{"formula": "wurtzite AlN", "case": "H–vacancy defect pair (Hᵢ–V_Al), charge -1, spin 1/2, about Cs symmetry, nucleus: N with 4 Al at 1.89 to 1.90 Å, 2.88 Å from the atom with the most spin", "xc": "HSE06 hybrid DFT", "principal ¹⁴N hyperfine value (smallest in size) [MHz]": 1.66, "principal ¹⁴N hyperfine value (middle in size) [MHz]": 1.70, "principal ¹⁴N hyperfine value (largest in size) [MHz]": 8.29, "core-polarization part of the isotropic ¹⁴N hyperfine coupling [MHz]": -2.02}
{"formula": "wurtzite GaN", "case": "vacancy on the N sublattice, charge +2, spin 1/2, about C3v symmetry, nucleus: N with 4 Ga at 1.89 to 1.98 Å, 1.89 Å from the atom with the most spin, mean of 6 alike", "xc": "HSE06 hybrid DFT", "remark": "this charge is never the stable one", "principal ¹⁴N hyperfine value (smallest in size) [MHz]": 2.40, "principal ¹⁴N hyperfine value (middle in size) [MHz]": 2.43, "principal ¹⁴N hyperfine value (largest in size) [MHz]": 6.27, "core-polarization part of the isotropic ¹⁴N hyperfine coupling [MHz]": -1.15}